First-principles data

trigonal Ga6AsN5 (P31m); DFT (PBEsol); calculated bandgap energy 0.99 eV
CuAu-ordered Ga2SbAs, under biaxial strain of -1.6% in the (110) plane; DFT (PBE); unit-cell parameter a 4.236 Å; lattice parameter c 5.895 Å; crystallographic density Dx 5.279 g/cm^3; mean distance to the closest neighbouring atom 2.554 Å; shortest bond length from Sb to its first coordination sphere 2.637 Å; first-shell Sb bond distance (max.) 2.637 Å
brownmillerite Sr2In2O5 (Ima2); RPBE (remark: doubtful: it includes the strain energy of another functional's geometry); ΔHf -1.92 eV/atom
Ba2TiPbO6 (P4/mmm); SevenNet-0 (machine-learned potential) (remark: without LO-TO splitting); highest Γ-point phonon frequency 618 cm^-1